Calculated properties

yttrium pyrogermanate (Y2Ge2O7) (#11) by r²SCAN+rVV10 -> density 4.85 g/cm³, energy above competing phases 70 meV/atom, cohesive energy 6.20 eV/atom
TlAuO2 (#166) by r²SCAN -> density 10.99 g/cm³, cohesive energy 3.26 eV/atom, states at Fermi level 0.30 per eV per atom
LiGa (#227) by r²SCAN -> density 4.33 g/cm³, cohesive energy 2.57 eV/atom, states at Fermi level 0.084 per eV per atom
Si3As4 (#215) by r²SCAN+rVV10 -> density 4.27 g/cm³, energy above competing phases 53 meV/atom, cohesive energy 3.87 eV/atom
ScIr2O6 (#11) by r²SCAN -> density 8.66 g/cm³, energy above competing phases 83 meV/atom, cohesive energy 5.55 eV/atom
V5Se2 (I4/mmm) by r²SCAN+rVV10 -> density 6.25 g/cm³, energy above competing phases 157 meV/atom, cohesive energy 4.75 eV/atom, states at Fermi level 0.79 per eV per atom
Mg2CdZn2S5 (Cm) by r²SCAN -> density 3.43 g/cm³, energy above competing phases 23 meV/atom, cohesive energy 3.42 eV/atom
barium thiosilicate (Ba2SiS4) (#62) by r²SCAN -> density 3.85 g/cm³, energy above competing phases 8 meV/atom, cohesive energy 4.83 eV/atom [measured: density = 3.93 g/cm³ (orthorhombic, X-ray density)]
ZrCu2Zn (#225) by r²SCAN+rVV10 -> density 8.15 g/cm³, energy above competing phases -2 meV/atom, cohesive energy 4.23 eV/atom, states at Fermi level 0.30 per eV per atom
ThZrRe4 (P-3m1), no spin by r²SCAN -> density 15.95 g/cm³, cohesive energy 7.19 eV/atom, states at Fermi level 0.858 per eV per atom
double perovskite La2MgRuO6 by r²SCAN -> density 6.71 g/cm³, energy above competing phases -25 meV/atom, cohesive energy 6.17 eV/atom
RhSn7O16 (#148) by r²SCANh -> density 7.65 g/cm³, energy above competing phases 131 meV/atom
PbCu3Ni4V16O48 (#5) by r²SCAN -> density 3.84 g/cm³, energy above competing phases 16 meV/atom, cohesive energy 5.58 eV/atom
Mg2GaSbN4 (#7) by r²SCAN -> density 4.77 g/cm³, energy above competing phases -15 meV/atom, cohesive energy 4.07 eV/atom
Mg3Ni3MnO8 (#166) by r²SCAN+U -> density 4.92 g/cm³, energy above competing phases 7 meV/atom
Fe5AlSi4 (#166) by r²SCAN -> density 6.74 g/cm³, energy above competing phases 1 meV/atom, cohesive energy 4.86 eV/atom, states at Fermi level 0.16 per eV per atom